Simulation summary

Q: What does DFT (PBEsol) give for magnesium- and hafnium-codoped wurtzite Al₀.₇₅Sc₀.₂₅N, with 4.17% and 4.17% of cation sites occupied, respectively (relaxed lattice parameters and positions (zero stress), one Al₃₂Sc₁₂Hf₂Mg₂N₄₈ SQS, no configurational averaging) (remark: not checked against measurements)?
A: The a-axis lattice parameter is 3.261 angstrom and the lattice constant c is 4.990 angstrom.

Task: estimate the scalar-relativistic Hartree-Fock result for the Nb–Pt pair (neutral atoms, isolated) (for the lowest-energy unrestricted determinant found) (remark: unlike r2SCAN's).
Answer: Nα − Nβ at R = 0.35 Å 3, Nα − Nβ at R = 0.45 Å 5 and Nα − Nβ at R = 0.7 Å 5

Q: What does DD-r2SCAN give for the germanium vacancy (VGe) in zinc-blende SiGe (space group F4̄3m) (chemically ordered alloy, total spin moment of 0 μ_B in the 0 charge state and 1 μ_B in the -1 charge state) (remark: the same atoms are lower as another defect; the spin is unsure; from an extrapolated curve; such barriers missed their lab check, and real ones can be far lower)?
A: The classical barrier for electron capture at charge state 0 (configuration-coordinate diagram) is 0.30 eV.

Q: What does r2SCAN meta-GGA give for Cl at the Σ9 (221)[1-10] symmetric tilt grain boundary in fcc Rh (substituting for Rh, 1.15 solute atoms per nm²)?
A: The closest Cl-Rh approach is 2.33 angstrom, the Bader charge on the chlorine solute is -0.41 e and the dilation normal to the GB plane relative to the clean GB is 0.03 angstrom.

Q: What does transition-state theory with Eckart tunneling on r2SCAN-D4//ωB97X-D3(BJ) give for the gas-phase ligand exchange Pt(MeCp)(CH3)3 + BH3 → PtH(MeCp)(CH3)2 + BH2CH3 (remark: not checked against measurements)?
A: The log10 of the bimolecular rate constant in cm³/(molecule·s) at 100 °C (high-pressure limit) is -20.7, the log10 of the bimolecular rate constant in cm³/(molecule·s) at 200 °C (high-pressure limit) is -19.3, the log10 of the bimolecular rate constant in cm³/(molecule·s) at 300 °C (high-pressure limit) is -18.4 and the log10 of the bimolecular rate constant in cm³/(molecule·s) at 400 °C (high-pressure limit) is -17.7.

Q: What does DFT-LDA give for w-AlN:Sc with Sc at 27.1% of cation sites ((0001) layer biaxially strained by +1%, one Al₃₅Sc₁₃N₄₈ quasirandom cell, no configurational averaging) (remark: not checked against measurements)?
A: The clamped static relative permittivity perpendicular to the c axis is 9.61 and the clamped static relative permittivity along the c axis is 13.53.

Task: estimate the B2GP-PLYP-D3(BJ)//ωB97X-D3(BJ) result for the gas-phase electron-impact dissociative ionization NbBr₅ + e⁻ → Br⁺ + NbBr₄ + 2e⁻ (remark: not checked against measurements).
Answer: thermodynamic threshold energy at 0 K 14.06 eV

Q: What does DD-r2SCAN give for a rhenium substitutional on gallium (ReGa) in alpha-gallium nitride (lowest-energy configuration for each charge state) (remark: not checked against measurements)?
A: The (+2/+1) defect level above the top of the valence band is 2.28 eV, the pressure derivative of the (+2/+1) level position above the valence-band maximum is -8 meV/GPa and the pressure coefficient of EC − ε(+2/+1) is 45 meV/GPa.

Task: estimate the RPBE//rev-vdW-DF2 result for CCHC(C)CHO on Ru(101̄1) (remark: the same calculation in rev-vdW-DF2 missed its lab check).
Answer: formation energy relative to CH₄(g), H₂O(g) and H₂(g) 6.61 eV

Q: What does r2SCAN meta-GGA give for N on C's site next to P on Si's site in 4H-SiC (space group P63mc) (in its lowest form at each charge) (remark: not checked against measurements)?
A: The defect relaxation volume for q = 0 is 0.4 Å^3, the dE_f/dε for biaxial strain in the (001) plane, tension positive, q = 0 is -57 meV/%, the strain derivative of the defect formation energy for uniaxial stress along [100] (tensile strain positive), charge state 0, minimum over defect orientations is -61 meV/% and the highest slope of formation energy vs. tensile strain among defect orientations, uniaxial stress along [100], charge 0 is 53 meV/%.

Q: What does HSE06 on r2SCAN+rVV10 geometries give for zinc blende Zn0.67Mg0.33O with Y on 8.33% of the cation sites and compensating vacancies on 4.17% of the cation sites (stress-free, one quasi-random Zn26Mg16Y4O48 cell) (remark: this method missed its lab check)?
A: The calculated VBM–CBM gap (counting any defect levels) is 3.1 eV.

Q: What does DD-r2SCAN give for Rh on Hf's site in monoclinic HfO2 (space group P21/c) (net spin 0 μB at charge -1 and 1 μB at charge -2) (remark: the host also self-traps holes; such barriers missed their lab check, and real ones can be far lower)?
A: The classical hole-capture energy barrier from the crossing of the configuration-coordinate curves, initial charge -2 is 2.26 eV and the hole capture barrier from Marcus theory (initial charge state -2) is 1.71 eV.